{"compound": "B1 yttrium nitride", "method": "r²SCAN+rVV10", "density [g/cm³]": 5.87, "energy above competing phases [meV/atom]": -345, "cohesive energy [eV/atom]": 6.61, "observed": "density = 5.89 g/cm³ (X-ray density), cohesive energy = 1197 kJ/mol (heats of formation)"}
{"compound": "rhombohedral ordered Ba0.25Sr0.75TiO3", "space_group": "R3m, No. 160", "method": "r²SCAN+rVV10", "density [g/cm³]": 5.38, "energy above competing phases [meV/atom]": 5, "cohesive energy [eV/atom]": 6.59}
{"compound": "monoclinic RuSn7Ba24O40", "space_group": "C2, No. 5", "method": "r2SCAN", "density [g/cm³]": 5.88, "energy above competing phases [meV/atom]": 96, "cohesive energy [eV/atom]": 5.18}
{"compound": "rhombohedral zinc phosphorus trisulfide", "space_group": "R-3, No. 148", "method": "r²SCAN+rVV10", "density [g/cm³]": 3.25, "cohesive energy [eV/atom]": 3.42, "observed": "Zn2P2S6 (monoclinic, C2/m): density = 3.207 g/cm³ (calculated from X-ray cell)"}
{"compound": "SrV4O10", "space_group": "P-1", "method": "r²SCAN+U", "density [g/cm³]": 3.89, "energy above competing phases [meV/atom]": -8}
{"compound": "monoclinic GaZnCuSe3", "space_group": "Cm, No. 8", "method": "r2SCAN", "density [g/cm³]": 5.44, "energy above competing phases [meV/atom]": 15, "cohesive energy [eV/atom]": 3.28}
{"compound": "monoclinic NbCrCaSrO6", "space_group": "Pc, No. 7", "method": "r2SCAN", "density [g/cm³]": 5.16, "energy above competing phases [meV/atom]": 14, "cohesive energy [eV/atom]": 6.15}
{"compound": "hexagonal YGdO2", "space_group": "P6_3/mmc, No. 194", "method": "r2SCAN", "density [g/cm³]": 6.30, "energy above competing phases [meV/atom]": 98, "cohesive energy [eV/atom]": 6.55, "states at Fermi level [per eV per atom]": 0.07}
{"compound": "Li9Sc26Ru18", "space_group": "Cm", "method": "MS2", "density [g/cm³]": 5.16, "states at Fermi level [per eV per atom]": 0.55}
{"compound": "monoclinic Sc8Sb4Te3", "space_group": "C2/m, No. 12", "method": "r2SCAN", "density [g/cm³]": 5.15, "energy above competing phases [meV/atom]": 142, "cohesive energy [eV/atom]": 4.32, "states at Fermi level [per eV per atom]": 0.57}
{"compound": "orthorhombic neodymium orthoferrite", "space_group": "Pnma, No. 62", "method": "r2SCAN", "density [g/cm³]": 6.95, "energy above competing phases [meV/atom]": -25, "observed": "density = 6.97 g/cm³ (orthorhombic perovskite, X-ray density)"}
{"compound": "monoclinic Zr16ScLu15O56", "space_group": "C2, No. 5", "method": "r2SCAN", "density [g/cm³]": 6.05, "energy above competing phases [meV/atom]": 136, "cohesive energy [eV/atom]": 7.30}
{"compound": "orthorhombic Ta3Ti2B6", "space_group": "Amm2, No. 38", "method": "r2SCAN", "density [g/cm³]": 10.24, "energy above competing phases [meV/atom]": 7, "cohesive energy [eV/atom]": 7.36, "states at Fermi level [per eV per atom]": 0.19}
{"compound": "monoclinic Ag2CeTl2Te4", "space_group": "C2/m, No. 12", "method": "r²SCAN+rVV10", "density [g/cm³]": 7.77, "energy above competing phases [meV/atom]": 2, "cohesive energy [eV/atom]": 3.49}
{"compound": "orthorhombic CoMnB3", "space_group": "Cmcm, No. 63", "method": "r2SCAN", "density [g/cm³]": 6.31, "energy above competing phases [meV/atom]": 28, "cohesive energy [eV/atom]": 5.60, "states at Fermi level [per eV per atom]": 0.30}
{"compound": "orthorhombic In3Ag3Ba", "space_group": "Pmmn, No. 59", "method": "r2SCAN", "density [g/cm³]": 7.75, "energy above competing phases [meV/atom]": 26, "cohesive energy [eV/atom]": 2.86, "states at Fermi level [per eV per atom]": 0.36}
{"compound": "CaGa(HAsO4)(AsO4)·2H2O", "space_group": "P21", "method": "r²SCAN+rVV10", "density [g/cm³]": 3.21, "energy above competing phases [meV/atom]": 44, "cohesive energy [eV/atom]": 4.33}
{"compound": "triclinic Zn7BeSr16P16", "space_group": "P1, No. 1", "method": "r2SCAN", "density [g/cm³]": 3.81, "energy above competing phases [meV/atom]": 5, "cohesive energy [eV/atom]": 3.53}
{"compound": "orthorhombic In2ZnAg2S5", "space_group": "C222_1, No. 20", "method": "r2SCAN", "density [g/cm³]": 4.75, "energy above competing phases [meV/atom]": 14, "cohesive energy [eV/atom]": 3.31}
{"compound": "berlinite (aluminum phosphate)", "method": "r²SCAN+rVV10", "density [g/cm³]": 2.69, "energy above competing phases [meV/atom]": -66, "cohesive energy [eV/atom]": 6.00, "observed": "density = 2.618 g/cm³ (berlinite, hexagonal, X-ray)"}
{"compound": "RbUBr6", "space_group": "R-3", "method": "r²SCAN+rVV10", "density [g/cm³]": 4.84, "energy above competing phases [meV/atom]": -51, "cohesive energy [eV/atom]": 3.59}
{"compound": "BiMoO4", "space_group": "Pnna", "method": "r2SCAN", "density [g/cm³]": 7.54, "energy above competing phases [meV/atom]": 54, "cohesive energy [eV/atom]": 4.99}
{"compound": "orthorhombic Zr3CSb", "space_group": "Cmcm, No. 63", "method": "r2SCAN", "density [g/cm³]": 7.20, "energy above competing phases [meV/atom]": -39, "cohesive energy [eV/atom]": 6.35, "states at Fermi level [per eV per atom]": 0.45}
{"compound": "hexagonal Al3BC3", "space_group": "P6_3cm, No. 185", "method": "r2SCAN", "density [g/cm³]": 2.66, "energy above competing phases [meV/atom]": -31, "cohesive energy [eV/atom]": 5.91, "observed": "Al3BC3 (phase not stated): density = 2.58 g/cm³ (ceramic)"}
{"compound": "orthorhombic AlMoHf", "space_group": "Amm2, No. 38", "method": "r2SCAN", "density [g/cm³]": 9.53, "energy above competing phases [meV/atom]": 11, "cohesive energy [eV/atom]": 5.55, "states at Fermi level [per eV per atom]": 0.77}
{"compound": "hexagonal Pd2LiSb2", "space_group": "P-6m2, No. 187", "method": "r2SCAN", "density [g/cm³]": 8.39, "energy above competing phases [meV/atom]": 143, "cohesive energy [eV/atom]": 3.37, "states at Fermi level [per eV per atom]": 0.40}
{"compound": "tetragonal Ir4Ni5", "space_group": "I4/mmm, No. 139", "method": "r2SCAN", "density [g/cm³]": 15.89, "energy above competing phases [meV/atom]": 34, "cohesive energy [eV/atom]": 5.74, "states at Fermi level [per eV per atom]": 1.08}
{"compound": "orthorhombic MoW2Nb", "space_group": "Immm, No. 71", "method": "r2SCAN", "density [g/cm³]": 14.20, "energy above competing phases [meV/atom]": 9, "cohesive energy [eV/atom]": 7.08, "states at Fermi level [per eV per atom]": 0.40}
{"compound": "orthorhombic TaK3Te2Se2", "space_group": "Fmm2, No. 42", "method": "r²SCAN+rVV10", "density [g/cm³]": 4.20, "energy above competing phases [meV/atom]": 3, "cohesive energy [eV/atom]": 3.81}
{"compound": "Nb3C2", "space_group": "Fddd", "method": "r2SCAN", "density [g/cm³]": 7.66, "energy above competing phases [meV/atom]": 21, "cohesive energy [eV/atom]": 7.54, "states at Fermi level [per eV per atom]": 0.54}
{"compound": "Ag2SiS3", "space_group": "P21/c", "method": "r²SCAN+rVV10", "density [g/cm³]": 4.50, "energy above competing phases [meV/atom]": 7, "cohesive energy [eV/atom]": 3.84, "observed": "density = 4.3988 g/cm³ (monoclinic, calculated from X-ray cell)"}
{"compound": "chalcopyrite SnMgAs2", "method": "r²SCAN+rVV10", "density [g/cm³]": 4.44, "energy above competing phases [meV/atom]": -24, "cohesive energy [eV/atom]": 3.25}